DFT-HSE06 gives CuMg2AlSe4 (No. 121) a HSE06 lattice thermal conductivity in the a direction at 300 K from the phonon BTE of 4.82 W/(m·K), a bb component of the lattice thermal conductivity tensor at 300 K (BTE with HSE06 force constants) of 4.82 W/(m·K), a lattice thermal conductivity along the c axis at 300 K (BTE, HSE06) of 5.18 W/(m·K), a MFP below which phonons contribute 50% of κ_lat at 300 K (HSE06, BTE) of 89.1 nm, an average lattice thermal conductivity without isotope scattering at 300 K from the Boltzmann transport equation using HSE06 of 5.02 W/(m·K) and a four-phonon scattering rate normalized to the total rate for heat-carrying phonons at 300 K (BTE at the HSE06 level) of 16.4 %.
DFT-HSE06 gives zinc-blende ZnS (No. 216) a HSE06 lattice thermal conductivity in the a direction at 300 K from the phonon BTE of 35.36 W/(m·K), a bb component of the lattice thermal conductivity tensor at 300 K (BTE with HSE06 force constants) of 35.36 W/(m·K), a lattice thermal conductivity along the c axis at 300 K (BTE, HSE06) of 35.36 W/(m·K), a MFP below which phonons contribute 50% of κ_lat at 300 K (HSE06, BTE) of 305.1 nm, an average lattice thermal conductivity without isotope scattering at 300 K from the Boltzmann transport equation using HSE06 of 39.44 W/(m·K) and a four-phonon scattering rate normalized to the total rate for heat-carrying phonons at 300 K (BTE at the HSE06 level) of 18.0 %. Experiment gives it a thermal conductivity of 26.5 W/(m K) (zincblende, 273 K) and a thermal conductivity of 0.27 W/(cm K) (cubic, 300 K).
DFT-HSE06 gives orthorhombic AgAlO2 a HSE06 lattice thermal conductivity in the a direction at 300 K from the phonon BTE of 1.88 W/(m·K), a bb component of the lattice thermal conductivity tensor at 300 K (BTE with HSE06 force constants) of 2.20 W/(m·K), a lattice thermal conductivity along the c axis at 300 K (BTE, HSE06) of 2.16 W/(m·K), a MFP below which phonons contribute 50% of κ_lat at 300 K (HSE06, BTE) of 14.7 nm, an average lattice thermal conductivity without isotope scattering at 300 K from the Boltzmann transport equation using HSE06 of 2.09 W/(m·K) and a four-phonon scattering rate normalized to the total rate for heat-carrying phonons at 300 K (BTE at the HSE06 level) of 30.3 %.
HSE06+D3 predicts that BaBi2O4 (No. 12) has a HSE06 lattice thermal conductivity in the a direction at 300 K from the phonon BTE of 1.19 W/(m·K), a bb component of the lattice thermal conductivity tensor at 300 K (BTE with HSE06 force constants) of 5.53 W/(m·K), a lattice thermal conductivity along the c axis at 300 K (BTE, HSE06) of 1.49 W/(m·K), a four-phonon scattering rate normalized to the total rate for heat-carrying phonons at 300 K (BTE at the HSE06 level) of 7.2 %, a HSE06 BTE lattice thermal conductivity κL in the best-conducting direction at 300 K of 5.53 W/(m·K) and a MFP below which phonons contribute 50% of κ_lat at 300 K (HSE06, BTE) of 10.7 nm.
DFT-HSE06 gives AgAlTe2 (I-42d) a HSE06 lattice thermal conductivity in the a direction at 300 K from the phonon BTE of 2.00 W/(m·K), a bb component of the lattice thermal conductivity tensor at 300 K (BTE with HSE06 force constants) of 2.00 W/(m·K), a lattice thermal conductivity along the c axis at 300 K (BTE, HSE06) of 1.87 W/(m·K), a MFP below which phonons contribute 50% of κ_lat at 300 K (HSE06, BTE) of 90.0 nm, an average lattice thermal conductivity without isotope scattering at 300 K from the Boltzmann transport equation using HSE06 of 1.97 W/(m·K) and a four-phonon scattering rate normalized to the total rate for heat-carrying phonons at 300 K (BTE at the HSE06 level) of 22.0 %.
DFT-HSE06 gives Cu2Al2SeS3 (C2) a HSE06 lattice thermal conductivity in the a direction at 300 K from the phonon BTE of 5.76 W/(m·K), a bb component of the lattice thermal conductivity tensor at 300 K (BTE with HSE06 force constants) of 5.24 W/(m·K), a lattice thermal conductivity along the c axis at 300 K (BTE, HSE06) of 5.75 W/(m·K), a MFP below which phonons contribute 50% of κ_lat at 300 K (HSE06, BTE) of 195.8 nm, an average lattice thermal conductivity without isotope scattering at 300 K from the Boltzmann transport equation using HSE06 of 5.58 W/(m·K) and a four-phonon scattering rate normalized to the total rate for heat-carrying phonons at 300 K (BTE at the HSE06 level) of 13.4 %.
DFT-HSE06 predicts that rosiaite-type CaSb2O6 has a HSE06 lattice thermal conductivity in the a direction at 300 K from the phonon BTE of 16.95 W/(m·K), a bb component of the lattice thermal conductivity tensor at 300 K (BTE with HSE06 force constants) of 16.95 W/(m·K), a lattice thermal conductivity along the c axis at 300 K (BTE, HSE06) of 5.52 W/(m·K), a MFP below which phonons contribute 50% of κ_lat at 300 K (HSE06, BTE) of 46.0 nm, an average lattice thermal conductivity without isotope scattering at 300 K from the Boltzmann transport equation using HSE06 of 13.30 W/(m·K) and a four-phonon scattering rate normalized to the total rate for heat-carrying phonons at 300 K (BTE at the HSE06 level) of 4.6 %.
DFT-HSE06 gives K3Cd2SbO6 (C2/m) a HSE06 lattice thermal conductivity in the a direction at 300 K from the phonon BTE of 3.93 W/(m·K), a bb component of the lattice thermal conductivity tensor at 300 K (BTE with HSE06 force constants) of 3.67 W/(m·K), a lattice thermal conductivity along the c axis at 300 K (BTE, HSE06) of 2.87 W/(m·K), a MFP below which phonons contribute 50% of κ_lat at 300 K (HSE06, BTE) of 23.4 nm, an average lattice thermal conductivity without isotope scattering at 300 K from the Boltzmann transport equation using HSE06 of 3.49 W/(m·K) and a four-phonon scattering rate normalized to the total rate for heat-carrying phonons at 300 K (BTE at the HSE06 level) of 11.0 %.